Simulation summary

## TaNbCN (#166), $\mathrm{W_{Nb}}$, 1 in 8
r²SCAN results
density of states within about 0.4 eV of the Fermi level: 0.289 states/eV per atom

## Mg$_2$RhSi(10-10) slab (#194), 3.6 Å film
DFT-LDA results
computed band gap: 0.00 eV

## Au$_3$Sn$_2$Ge$_2$ (#12)
HSE results
density of states within about 0.2 eV of the Fermi level: 0.288 states/eV per atom

## Ag$_7$Cu$_2$ (#12)
HSE results
density of states within about 0.2 eV of the Fermi level: 0.228 states/eV per atom

## La$_2$InGa(110) slab (#225), 13.5 Å film
HSE12 results
work function: 3.18 eV

## A15 V$_3$Au (#223), $\mathrm{Ga_{V}}$, 1 in 24
r²SCAN results
lattice constant a: 4.845 Å
mean distance from the doped site to its 14 nearest neighbours: 2.839 Å
change in volume per atom: 0.316 %

## CaNi2In2 (C2/m), (010) surface, 7.9 Å film
HSE results
remark: doubtful: it includes the strain energy of another functional's geometry
surface energy: 1.01 J/m²

## Ca2PtNi3 (R-3m), neutral N interstitial, 24-atom cell
mBEEF results
density of states within about 0.4 eV of the Fermi level: 0.616 states/eV per atom

## 1T-ZrTe$_2$ (#164), $\mathrm{K_{Zr}}$, 1 in 9
HSE results
density of states within about 0.4 eV of the Fermi level: 0.295 states/eV per atom

## Hf$_3$S$_2$Se$_2$Te$_2$ (#5), 2D slab, 1 layer
HSE12s results
ionization energy: 5.89 eV

## Mg$_2$GaAl$_2$(001) slab (#10), 13.8 Å film
GGA-PBEsol results
surface energy: 1.07 J/m²

## La2AgCu (Pmn21), (100) surface, 7.0 Å film
r²SCAN results
work function: 3.06 eV